{"formula": "YScO3", "sg": "R-3", "case": "(10-11) surface, 4.5 Å film", "xc": "DFT (r2SCAN)", "specific surface energy [J/m²]": 1.52}
{"formula": "HfNbSn", "sg": "I4/mmm", "case": "(100)-oriented surface, d_slab = 8.0 Å", "xc": "rMS-RPBEl", "remark": "doubtful: it includes the strain energy of another functional's geometry", "specific surface energy [J/m²]": 2.00}
{"formula": "V3Se4", "sg": "P6_3/m", "case": "(0001)-oriented surface, d_slab = 8.3 Å", "xc": "DFT-PBEsol", "specific surface energy [J/m²]": 0.94}
{"formula": "alumina (Al2O3)", "sg": "P6_3/mmc", "case": "(10-10)-oriented surface, d_slab = 10.5 Å", "xc": "DFT (LDA)", "remark": "doubtful: it includes the strain energy of another functional's geometry", "specific surface energy [J/m²]": 1.81, "measured": "Al2O3 (phase not stated): mean surface energy = 0.905 J/m² (polycrystal)"}
{"formula": "Co2NiAgAl4", "sg": "Cmmm", "case": "(100) surface, 15.1 Å film", "xc": "DFT-PBEsol", "specific surface energy [J/m²]": 1.99}
{"formula": "RbCuFCl2", "sg": "I4/mcm", "case": "(100)-oriented surface, d_slab = 14.6 Å", "xc": "r2SCAN+D4", "specific surface energy [J/m²]": 0.31}
{"formula": "CoVS3", "sg": "P2_1/m", "case": "(100)-oriented surface, d_slab = 11.6 Å", "xc": "GAM", "remark": "doubtful: it includes the strain energy of another functional's geometry", "specific surface energy [J/m²]": 0.44}
{"formula": "Y6RuGa2", "sg": "P-62m", "case": "(10-10) surface, 13.4 Å film", "xc": "optPBE-vdW", "remark": "doubtful: it includes the strain energy of another functional's geometry", "specific surface energy [J/m²]": 1.09}